Simulation summary

* AlMe3 adsorbed on the bare niobium (110) surface, undissociated, 0.81 molecules/nm²: rev-vdW-DF2 (remark: at best metastable, as a reacted form is lower in r2SCAN+rVV10) shortest bond length between an Al atom of the adsorbate and an Nb atom of the surface 2.74 angstrom